At the r2SCAN+rVV10 level, the reaction Nb-O + HF → Nb-F + H-O of one molecule with one Nb-O bond in Nb2O5 (amorphous) (at one 2 Å bond picked as typical, with the attacked Nb bonded to 6 O, and the leaving O to 2 Nb at an angle of 163° to the bond, in the product) (remark: a learned potential made the glass; other bonds change too; the attacked bond doesn't fully break) shows a net Bader charge of the niobium atom under attack of 2.86 e, a partial charge (Bader) on the leaving O of -1.25 e, a Bader charge on the F atom of the molecule of -0.74 e and a QTAIM charge of the transferred H atom of 0.62 e.